Within GGA-PBEsol, NaNiS2 in C2/c is found to have an average of the 2 shortest interatomic distances from the S site of 2.173 Å. Within GGA-PBEsol, ZrHfS4 in P21/m, no. 11 is found to have an average of the 2 shortest interatomic distances from the S site of 2.569 Å. Within r²SCAN, Pb2ZrSnS6 in Cm is found to have an average of the 2 shortest interatomic distances from the S site of 2.632 Å.